Computed values

compound & system & method & remark & initial-state O 1s binding-energy shift (relative to its element's mean in the defect-free film) [eV] & initial-state O 1s binding-energy shift (relative to the same atom without the defect) [eV] \\
\hline
a-InGaZnO4 (low density, 5.53 g/cc) & O atom (bonded to 2 In and 2 Zn; 3.33 Å from the defect) at an O vacancy (charge 0; the missing O was bonded to 3 In and 1 Ga; nearest metals In at 1.7 Å, Ga at 1.8 Å, In at 2.4 Å, In at 2.6 Å and Zn at 3.3 Å) & DFT (r2SCAN) & not checked against measurements; a learned potential made the glass; with the core hole its sign may differ & -0.23 & 0.12 \\